Simulation summary

Within r2SCAN meta-GGA, Au2NiSn4 [C2/m, monoclinic] (remark: metallic, and in good metals electrons carry most of the heat) is found to have a bulk/shear modulus ratio of 2.53, a speed of longitudinal sound waves of 3.57 km s⁻¹, a shear-wave speed cs of 1.82 km s⁻¹, an average sound velocity of 2.04 km s⁻¹, a T_Debye of 217 K and a κph,min of 0.51 W/m·K.

Within r2SCAN meta-GGA, AlScSi2 [I-4m2, tetragonal] (remark: metallic, and in good metals electrons carry most of the heat) is found to have a bulk/shear modulus ratio of 1.80, a speed of longitudinal sound waves of 7.20 km s⁻¹, a shear-wave speed cs of 4.07 km s⁻¹, an average sound velocity of 4.52 km s⁻¹, a T_Debye of 538 K and a κph,min of 1.4 W/m·K.